DFT results

[r2SCAN meta-GGA] InGaZnO₄ (amorphous, quench rate = 3 K/ps), O atom (bonded to 1 In, 1 Ga and 1 Zn; 3.89 Å from the defect) at an O vacancy holding one H (charge +1; as H on metal; the missing O was bonded to 2 Ga and 1 Zn; nearest metals Ga at 1.7 Å, Zn at 1.8 Å, Ga at 2.1 Å, Zn at 3.6 Å and In at 3.6 Å) (remark: not checked against measurements; a learned potential made the glass; includes a lasting rearrangement of the glass; without the cell's charged background, about 0.2 eV higher per unit of positive charge; with the core hole its sign may differ): initial-state O 1s binding-energy shift (relative to its element's mean in the defect-free film) = -0.10 eV, initial-state O 1s binding-energy shift (relative to the same atom without the defect) = -0.14 eV
[ωB97X-D3(BJ)] gaseous Sn(NHMe)4, name: tetrakis(methylamido)tin: Hirshfeld charge on the Sn atom = 0.67 e, Hirshfeld charge on each methylamido ligand = -0.17 e
[transition-state theory on r2SCAN+rVV10] amorphous SiO2 with 4.1 OH per nm², reaction [C2F3O2]* + Hf(NMe2)4 → NMe2* + [C2F3O2]Hf(NMe2)3 (Hf(NMe2)4 = tetrakis(dimethylamido)hafnium) at a full inhibitor layer of CF3COOH (bound by CF3COOH + OH* → C2O2F3* + H2O; 3.4 per nm²), 1.45 nm² cell, gas at 10 Pa (remark: not checked against measurements; a higher saddle may lie on the way; from a constrained structure, not a true saddle; one patch of a glass that a learned potential made; the by-product is still bonded; the slab has a lower form; with estimated vibrations): log10 of the reverse rate constant in s⁻¹ (250 °C) = 7.4
[harmonic transition-state theory on r2SCAN+rVV10//rev-vdW-DF2] the reaction CH2NH2* → CH2NH* + H* on Si-terminated ZrSi2(021) (axes c < a < b) (remark: the same calculation in rev-vdW-DF2 missed its lab check on barriers): log10 of the forward rate constant in s⁻¹ (200 °C) = 0.2, log10 of the forward rate constant in s⁻¹ (300 °C) = 2.5, log10 of the forward rate constant in s⁻¹ (400 °C) = 4.1, log10 of the backward rate constant in s⁻¹ (300 °C, per site at unit coverages) = 1.8
[rev-vdW-DF2] the reaction Ru(CH2CHCHCH2)(PhEt)* → Ru(CH2CHCHCH2)* + PhEt* on Ru(0001), PhEt: ethylbenzene (remark: this method puts whole depositions too far uphill): reaction energy (each species adsorbed separately) = -1.02 eV
[optB88-vdW//rev-vdW-DF2] reaction TaCp(CO)* → Ta(CO)* + (Cp)* on Si-terminated TaSi2(10-12) (remark: the same calculation in rev-vdW-DF2 missed its lab check; the surface itself rearranges; the barrier may be too low, as DFT didn't follow the whole path; a much lower path may exist; DFT didn't follow the whole path): activation barrier from the adsorbed reactant = 3.47 eV
[HSE06-D3(BJ)//r2SCAN+rVV10 with a ωB97M-V cluster correction] Si(100)-(2×1), with one Cl on each dimer atom, etch step (*Ge)2SiCl2 + HCl(g) → (*Ge)SiCl3 + *GeH (HCl breaking the Si-Ge back bond; once the site has reacted with 1 Cl2; Ge in place of two of the site's Si neighbours), 1.18 nm² cell (remark: not checked against measurements; includes the strain of a crowded layer): adsorption energy before reaction (negative if bound) = -0.17 eV, reaction energy (from the separated reactants to the product) = -0.09 eV
[r2SCAN+rVV10] unsupported 8-cation-layer (101) slab cleaved from ferroelectric o-HfO₂ (Pca21), polar axis c, 1×2 cell, with 1 × (F⁻ added on the positive face and O replaced by F on the negative face) per 73 Å² cell (remark: not checked against measurements): change from the bulk in the spacing between cation layers 1 and 2 (counted from the polarization's positive face) = -16.4 %, change from the bulk in the spacing between cation layers 2 and 3 (counted from the polarization's positive face) = 7.3 %, change from the bulk in the spacing between cation layers 3 and 4 (counted from the polarization's positive face) = -0.2 %, change from the bulk in the spacing between cation layers 4 and 5 (counted from the polarization's positive face) = 0.8 %, change from the bulk in the spacing between cation layers 5 and 6 (counted from the polarization's positive face) = -0.6 %, change from the bulk in the spacing between cation layers 6 and 7 (counted from the polarization's positive face) = 6.6 %
[CCSD(T)//ωB97X-D3(BJ)] gaseous WClBr, name: bromochlorotungsten (remark: not checked against measurements; a ground state's spin is unsure; the ion may have a lower form): adiabatic electron affinity = 1.97 eV, anion vertical detachment energy = 2.18 eV
[CCSD(T)//ωB97X-D3(BJ)] dissociative electron attachment to gas-phase RuO₂ yielding RuO⁻ + O (remark: not checked against measurements; some of this molecule's thresholds have a large triples correction): thermochemical threshold energy at 0 K = 4.08 eV
[r2SCAN+rVV10] anatase-type TiO₂ with Ti-site co-doping by 1 Be and 1 W per 8 formula units, lowest arrangement found, stress-free, space group P1 (remark: not checked against measurements): share of O in the valence band edge = 0.96, share of Ti in the conduction band edge = 0.97
[RPBE ΔSCF on r2SCAN+rVV10 geometries] pristine Mo(110), N atom (bonded to 3 Mo of the surface) of adsorbed atomic N, coverage 0.89 per nm²: core-level N 1s binding energy (from the Fermi level, calibrated to one measured line) = 396.45 eV
[transition-state theory on optB88-vdW//r2SCAN+rVV10] amorphous TiO₂ with 4.1 OH/nm², reaction MoCl5 → MoCl4* + Cl* at a full inhibitor layer of aniline (bound by aniline + OH* → C6H6N* + H2O; 2.7 per nm²), 1.46 nm² cell, gas at 10 Pa (remark: not checked against measurements; its electronic state is in doubt; one patch of a glass that a learned potential made; with estimated vibrations): log10 of the rate constant of the reaction from the adsorbed state in s⁻¹ (400 °C) = 9.8
[r2SCAN ΔSCF on HSE06 geometries] heterostructure of SiO₂ on 4H-SiC with (112̄0) substrate orientation, O atom (bonded to 2 Si at 1.61 Å with an angle of 144°; 4.6 Å from the defect's centre; 4.7 Å into the amorphous SiO2 from the interface) at an O vacancy (charge 0; 4.0 Å into the amorphous SiO2 from the interface) in a stack (remark: atoms' shifts narrowly missed their lab check; one small model of the interface): core-level O 1s binding-energy shift (relative to the same atom without the defect) = -0.02 eV
[r2SCAN meta-GGA] Σ67 (337)[1-10] symmetric tilt grain boundary in rock-salt ZrN (remark: not checked against measurements; a lower structure may exist): grain boundary energy = 2.28 J/m², excess volume per area = 0.61 Å
[transition-state theory on rev-vdW-DF2//r2SCAN+rVV10] amorphous Si₃N₄, surface groups: 4.3 NH₂/nm² + 4.3 NH/nm², bis(ethylcyclopentadienyl)ruthenium adsorbed on a full inhibitor layer of dichlorodimethylsilane (bound by SiMe2Cl2 + H* → SiC2H6Cl* + HCl; 2.6 per nm²), less one molecule per cell,, 1.16 nm² cell, gas at 10 Pa (remark: not checked against measurements; one patch of a glass that a learned potential made; the slab has a lower form; with estimated vibrations): log10 of the equilibrium fractional coverage by the intact molecule, ignoring reactions (250 °C) = -7.3